At the r2SCAN + SOC level, LaAuSb₂ in #129 (remark: The undoped crystal's own electrons and holes change the coefficient by 10 μV/K or more up to 10²¹ per cm³ at 300 K, up to 10²¹ at 600 K and up to 10²¹ at 900 K, and the second set's often at heavier doping and lower temperature too. Those values, of which some even have their sign reversed, hang on the overlap, and on giving electrons and holes the same relaxation time. r2SCAN can close a real gap. HSE06 gives these bands no gap) shows a n_i at 300 K of 1.1e+21 cm⁻³, a n_i at 600 K of 1.2e+21 cm⁻³ and a n_i at 900 K of 1.2e+21 cm⁻³.
According to r2SCAN + SOC, thallium pentaphosphide in #26 (remark: The undoped crystal's own electrons and holes change the coefficient by 10 μV/K or more up to 10¹⁸ per cm³ at 900 K, and the second set's often at heavier doping and lower temperature too. Those values hang on the gap, and on giving electrons and holes the same relaxation time. r2SCAN usually makes a gap too narrow. HSE06 gives these bands a gap of 1.67 eV) has a n_i at 900 K of 8.2e+16 cm⁻³.
At the r2SCAN + SOC level, PbPo in Fm-3m (remark: The undoped crystal's own electrons and holes change the coefficient by 10 μV/K or more up to 10¹⁹ per cm³ at 300 K, up to 10²⁰ at 600 K and up to 10²⁰ at 900 K, and the second set's often at heavier doping and lower temperature too. Those values hang on the overlap, and on giving electrons and holes the same relaxation time. r2SCAN can close a real gap. HSE06 gives these bands no gap) shows a n_i at 300 K of 2e+19 cm⁻³, a n_i at 600 K of 5.5e+19 cm⁻³ and a n_i at 900 K of 1.1e+20 cm⁻³.
At the HSE06 + SOC level, WMo₂Te₂Se₄ in #156 shows a n_i at 600 K of 7.3e+16 cm⁻³ and a n_i at 900 K of 1.5e+18 cm⁻³.
According to HSE06 + SOC, ZrRhSb in #216 has a n_i at 900 K of 2.5e+16 cm⁻³.
According to r2SCAN + SOC, CaZn2As2 in P-3m1 (remark: The undoped crystal's own electrons and holes change the coefficient by 10 μV/K or more up to 10¹⁸ per cm³ at 900 K, and the second set's often at heavier doping and lower temperature too. Those values hang on the gap, and on giving electrons and holes the same relaxation time. r2SCAN usually makes a gap too narrow. HSE06 gives these bands a gap of 1.18 eV) has a n_i at 600 K of 1.2e+16 cm⁻³ and a n_i at 900 K of 3.5e+17 cm⁻³.
At the r2SCAN + SOC level, Ba₈Bi₄O₁₇ in #1 (remark: The undoped crystal's own electrons and holes change the coefficient by 10 μV/K or more up to 10¹⁸ per cm³ at 900 K, and the second set's often at heavier doping and lower temperature too. Those values hang on the gap, and on giving electrons and holes the same relaxation time. r2SCAN usually makes a gap too narrow. HSE06 gives these bands a gap of 1.60 eV) shows a n_i at 600 K of 1.7e+15 cm⁻³ and a n_i at 900 K of 1.1e+17 cm⁻³.
At the HSE06 + SOC level, Ca3AlAs3 in Pnma shows a n_i at 600 K of 1.6e+14 cm⁻³ and a n_i at 900 K of 2.1e+16 cm⁻³.
At the HSE06 + SOC level, RhSbS in #198 shows a n_i at 900 K of 5.2e+16 cm⁻³.
At the r2SCAN + SOC level, Ba2MgAs2 in Cmc21 (remark: The undoped crystal's own electrons and holes change the coefficient by 10 μV/K or more up to 10¹⁸ per cm³ at 900 K, and the second set's often at heavier doping and lower temperature too. Those values hang on the gap, and on giving electrons and holes the same relaxation time. r2SCAN usually makes a gap too narrow. HSE06 gives these bands a gap of 1.40 eV) shows a n_i at 600 K of 5.8e+14 cm⁻³ and a n_i at 900 K of 5.6e+16 cm⁻³.
According to r2SCAN + SOC, BaCuBi in P63/mmc (remark: The undoped crystal's own electrons and holes change the coefficient by 10 μV/K or more up to 10²⁰ per cm³ at 300 K, up to 10²⁰ at 600 K and up to 10²⁰ at 900 K, and the second set's often at heavier doping and lower temperature too. Those values, of which some even have their sign reversed, hang on the overlap, and on giving electrons and holes the same relaxation time. r2SCAN can close a real gap) has a n_i at 300 K of 7.4e+19 cm⁻³, a n_i at 600 K of 1e+20 cm⁻³ and a n_i at 900 K of 1.4e+20 cm⁻³.
According to r2SCAN + SOC, CuCoPtS₄ in #74 (remark: The undoped crystal's own electrons and holes change the coefficient by 10 μV/K or more up to 10¹⁹ per cm³ at 600 K and up to 10²⁰ at 900 K, and the second set's often at heavier doping and lower temperature too. Those values, of which some even have their sign reversed, hang on the gap, and on giving electrons and holes the same relaxation time. r2SCAN usually makes a gap too narrow. HSE06 gives these bands a gap of 1.16 eV) has a n_i at 600 K of 5.5e+17 cm⁻³ and a n_i at 900 K of 1e+19 cm⁻³.